DFT results

PBEsol run on KUO₃ (space group Pm3̄m, cubic), Mo-for-U substitution (Mo_U), 1 in 7 (remark: doubtful) finished: largest spin moment on one atom = 1.049 μB
PBEsol+D3(BJ) run on CeTeCl (space group P4/nmm, tetragonal) finished: largest spin moment on one atom = 0.906 μB
r2SCAN run on CsVP₂S₇ (space group C2, monoclinic) finished: largest spin moment on one atom = 1.807 μB
r2SCAN run on Rb₃MnH₅ (space group I4/mcm, tetragonal), neutral H monovacancy (V_H) (1-fold site), 36-atom cell (remark: not the ground state) finished: largest spin moment on one atom = 3.673 μB
PBEsol run on YBiV₂O₈ (space group I4̄m2, tetragonal), H-for-O substitution (H_O) (site 2 of 2), 4.17% H (remark: doubtful: differences from other cells or methods may come from unequal k-meshes, smearings or other settings) finished: largest spin moment on one atom = 0.604 μB
SOGGA run on melilite-type Ba₂CuGe₂O₇(100), 8.5 Å film finished: largest spin moment on one atom = 0.522 μB
optPBE-vdW run on Hf2VSnS8 (space group P2/m) finished: largest spin moment on one atom = 1.037 μB
HSE06 run on WV₂IrO₈ (space group Imm2, orthorhombic) finished: largest spin moment on one atom = 1.435 μB
PBEsol run on USiO4 (space group I41/a) finished: largest spin moment on one atom = 1.667 μB
HSE06 run on MnN (space group I4/mmm), O substituting for N, 1 in 16 finished: largest spin moment on one atom = 3.814 μB
HSE12s run on CoPd(112̄0) (space group P6̄m2, hexagonal), 5.3 Å film finished: largest spin moment on one atom = 2.629 μB
HSE06 run on PbCuF₄(010) (space group C2/m, monoclinic), 5.7 Å film finished: largest spin moment on one atom = 0.796 μB
r2SCAN run on infinite-layer SrCuO₂ (space group P4/mmm, tetragonal), Cr-for-Cu substitution (Cr_Cu), 1 in 8 (remark: doubtful: differences from other cells or methods may come from unequal k-meshes, smearings or other settings) finished: largest spin moment on one atom = 2.845 μB
r²SCAN+D3(BJ)-ATM run on rutile GeO2 (space group P42/mnm), Rh substituting for Ge, 1 in 8 (remark: doubtful: differences from other cells or methods may come from unequal k-meshes, smearings or other settings) finished: largest spin moment on one atom = 0.554 μB
BEEF-vdW run on GdBiO₄(001) (space group P2₁/c, monoclinic), 11.6 Å film finished: largest spin moment on one atom = 6.757 μB
r2SCAN run on Ag₃CuF₈ (space group R3̄m, rhombohedral), neutral interstitial Ag (Agᵢ), 24-atom cell finished: largest spin moment on one atom = 1.060 μB
PBEsol+SOC run on K₂PuCl₆ (space group C2/m, monoclinic) finished: largest spin moment on one atom = 3.840 μB, largest orbital moment on one atom, in size = 2.897 μB
CAM-B3LYP run on CsRbSn2O3 (space group R-3m), P substituting for O, 1 in 12 finished: largest spin moment on one atom = 0.208 μB
PBEsol run on PuBr3 (space group P63/m) finished: largest spin moment on one atom = 5.053 μB
HSE06 run on EuAgSeF (space group P4/nmm, tetragonal) finished: largest spin moment on one atom = 6.851 μB
r2SCAN run on Ag₂Cu₂TeO₆(010) (space group C2/m, monoclinic), 13.2 Å film (remark: not the ground state) finished: largest spin moment on one atom = 0.663 μB
r2SCAN run on MnCO₃ (manganese carbonate) (space group P2/c, monoclinic), (010) facet, 14.3 Å film (remark: not the ground state) finished: largest spin moment on one atom = 4.431 μB
HSE06 run on CaMn₂As₂ (space group P3̄m1, trigonal), Se-for-As substitution (Se_As), 1 in 12 (remark: doubtful) finished: largest spin moment on one atom = 4.365 μB
r²SCAN+rVV10 run on MnAs2F12 (space group P-1), sheet, 2 layers finished: largest spin moment on one atom = 4.444 μB
HSE06 run on AgCo₂NiF₈(100) (space group Cmmm, orthorhombic), 9.9 Å film (remark: not the ground state) finished: largest spin moment on one atom = 2.917 μB
HSE12s run on beta-plutonium sesquioxide finished: largest spin moment on one atom = 4.253 μB [expt.: ordered moment 0.85 μB (β, hexagonal La2O3 type, for Pu)]
TM run on CrFeSi(110) (space group F4̄3m, cubic), 5.6 Å film (remark: doubtful) finished: largest spin moment on one atom = 2.024 μB
PBEsol run on NaTmS₂O₈(010) (space group P2₁/m, monoclinic), 10.3 Å film finished: largest spin moment on one atom = 1.822 μB
r²SCAN+rVV10 run on KCrS2O8 (space group P-3), N substituting for O (4-fold site), 1 in 24 finished: largest spin moment on one atom = 2.548 μB
HSE12s run on CoCrO4 (space group Cmcm) finished: largest spin moment on one atom = 2.735 μB
HISS run on YFeF6 (space group Fm-3m), (110) surface, 8.7 Å film finished: largest spin moment on one atom = 4.317 μB
PBEsol run on HfVF₆ (space group Fm3̄m, cubic) finished: largest spin moment on one atom = 2.155 μB